r2SCAN+rVV10 run on freestanding (011)-oriented monoclinic Hf₀.₅Zr₀.₅O₂ (P21/c) thin film with a thickness of 8 cation layers, alternating Hf and Zr planes, 1 HCl adsorbed per 38 Å² cell on each surface (remark: not checked against measurements; sensitive to the arrangement of H) finished: bond length averaged over cation layer 1 counting inward from the surface with the higher vacuum level E_vac = 2.137 Å, bond length averaged over cation layer 2 counting inward from the surface with the higher vacuum level E_vac = 2.132 Å, bond length averaged over cation layer 3 counting inward from the surface with the higher vacuum level E_vac = 2.131 Å, bond length averaged over cation layer 4 counting inward from the surface with the higher vacuum level E_vac = 2.131 Å, bond length averaged over cation layer 5 counting inward from the surface with the higher vacuum level E_vac = 2.131 Å, bond length averaged over cation layer 6 counting inward from the surface with the higher vacuum level E_vac = 2.130 Å